Simulation summary

| compound | case | method | remark | reaction energy from total electronic energies [eV] | ΔG at 200 °C with each gas at 1 bar [eV] | ΔG at 300 °C with each gas at 1 bar [eV] | ΔG at 400 °C with each gas at 1 bar [eV] |
|---|---|---|---|---|---|---|---|
| reaction HfF<sub>4</sub>(g) + 3 SiH<sub>3</sub>N(CH<sub>3</sub>)<sub>2</sub>(g) → HfSi(s) + 3 CH<sub>3</sub>NCH<sub>2</sub>(g) + 2 SiF<sub>2</sub>(g) + 6 H<sub>2</sub>(g), per HfF<sub>4</sub> consumed | - | rev-vdW-DF2 | this method missed its lab check, putting depositions too far uphill | 6.83 | 1.82 | 0.94 | 0.05 |
| the reaction 2 MoOCl4(g) + 2/3 Si3H8(g) → MoSi2(s) + MoO2Cl2(g) + 3 Cl2(g) + 8/3 H2(g) | - | optB88-vdW//rev-vdW-DF2 | this method missed its lab check, putting depositions too far uphill | 4.98 | 2.69 | 2.26 | 1.82 |
| reaction MoO2(acac)2(g) + 4 HCOOH(g) → Mo(s) + 11 HCHO(g) + 3 CO(g) | acac: acetylacetonate | rev-vdW-DF2 | this method missed its lab check, putting depositions too far uphill | 15.82 | 7.80 | 6.37 | 4.95 |
| W(CH<sub>3</sub>)<sub>6</sub>(g) + 6 O<sub>2</sub>(g) → W(s) + 6 CO<sub>2</sub>(g) + 9 H<sub>2</sub>(g) | - | rev-vdW-DF2 | this method missed its lab check, putting depositions too far uphill | -24.44 | -29.94 | -30.81 | -31.70 |
| reaction 27/2 ScSi(s) + Sc(acac)3(g) → 2 Sc2O3(s) + 21/2 ScH2(s) + 27/2 SiC(s) + 3/2 C(s) | acac: acetylacetonate | rev-vdW-DF2 | this method missed its lab check, putting depositions too far uphill | -24.90 | -23.74 | -23.03 | -22.34 |
| reaction Ir(acac)3(g) + 3/4 B2H6(g) → Ir(s) + 3/2 BH2OC(CH3)(CHC(CH3)(O))(g) + 3 C2H4(g) + 3/2 CO2(g) | acac: acetylacetonate | rev-vdW-DF2 | this method missed its lab check, putting depositions too far uphill | -0.38 | -3.89 | -4.56 | -5.23 |
| reaction 1/2 [ScBr3]2(g) + 4 SiHCl3(g) → ScSi(s) + 3 SiBrCl3(g) + 1/2 H2(g) + 3 HCl(g) | - | optB88-vdW//rev-vdW-DF2 | this method missed its lab check, putting depositions too far uphill | 4.11 | 3.00 | 2.79 | 2.58 |
| the reaction Co(Me-amd)2(g) + 8 N2O(g) → Co(s) + 4 CO2(g) + 4 HCN(g) + 7 H2(g) + 8 N2(g) | Me-amd: N,N'-dimethylacetamidinate | RPBE//rev-vdW-DF2 | this method missed its lab check, putting depositions too far uphill | -13.41 | -24.52 | -26.41 | -28.32 |
| reaction Ni(Me-amd)2(g) → Ni(s) + 1/2 C2H4(g) + 4 HCN(g) + 3 CH4(g) | Me-amd: N,N'-dimethylacetamidinate | rev-vdW-DF2 | this method missed its lab check, putting depositions too far uphill | 3.58 | -1.58 | -2.53 | -3.48 |
| reaction Zr(CH3O)(MeCp)2(CH3)(g) + 2 SiH3N(CH3)2(g) → ZrSi2(s) + MeCpH(g) + cyclo[C(CH2)CHCHCHCH](g) + 2 CH3NCH2(g) + 1/2 C2H4(g) + HCHO(g) + 5 H2(g) | MeCpH: 1-methylcyclopentadiene | RPBE//rev-vdW-DF2 | this method missed its lab check, putting depositions too far uphill | 6.07 | 0.50 | -0.48 | -1.46 |
| overall reaction TiI4(g) + SiCl4(g) + 4H2(g) = TiSi(s) + 4HCl(g) + 4HI(g) | - | rev-vdW-DF2 | this method missed its lab check, putting depositions too far uphill | 5.89 | 4.30 | 3.99 | 3.69 |
| reaction Cu(hfac)(vtms)(g) + 21/16 O2(g) → Cu(s) + vtms(g) + 5/4 CF4(g) + 7/8 CO2(g) + 23/8 CO(g) + HF(g) | hfac: hexafluoroacetylacetonate, vtms: vinyltrimethylsilane, SiC5H12 | RPBE//rev-vdW-DF2 | this method missed its lab check, putting depositions too far uphill | -4.34 | -8.17 | -8.90 | -9.62 |
| reaction Ti(C6H6)2(g) + 2 SiH3N(CH3)2(g) → TiSi2(s) + C6H6(g) + 2 CH3NCH2(g) + 3 C2H2(g) + 4 H2(g) | - | rev-vdW-DF2 | this method missed its lab check, putting depositions too far uphill | 8.16 | 2.77 | 1.80 | 0.81 |
| reaction 5 Mo((CH3)3CN)2(N(CH3)2)2(g) + Si3H8(g) → Mo5Si3(s) + 10 CH3C(CH2)CH3(g) + 20 HCN(g) + 29 H2(g) | - | optB88-vdW//rev-vdW-DF2 | this method missed its lab check, putting depositions too far uphill | 40.81 | -2.24 | -9.64 | -17.10 |
| reaction Cu(s) + CH3CH2I(g) → CuI(s) + 3/4 C(s) + 5/4 CH4(g) | - | r2SCAN+rVV10//rev-vdW-DF2 | not checked against measurements | -1.24 | -1.33 | -1.35 | -1.36 |
| the reaction 5 Sc(MeCp)3(g) + 9/2 SiCl4(g) → Sc5Si3(s) + 15 cyclo[C(CH2)CHCHCHCH](g) + 3/2 SiCl2(g) + 15 HCl(g) | - | RPBE//rev-vdW-DF2 | this method missed its lab check, putting depositions too far uphill | 36.64 | 17.99 | 14.65 | 11.30 |